First-principles data

According to RPBE//r2SCAN+rVV10, the reaction H(surface) + HI(g) → I(surface) + H2(g) on I-substituted H/4H-SiC(000-1) (one H atop each outermost C, 12.2 H per nm² replaced) (periodic surface cell, 0.98 nm² in area) (remark: r2SCAN+rVV10 missed its lab check on metals; a rebuilt layer, which a real surface needn't reach; on the hexagonally stacked one of this polytype's two terraces) has a mean differential reaction energy over the range from zero to this coverage of 1.84 eV and a coverage-averaged reaction energy, 9.2 nm⁻² → this coverage of 0.72 eV.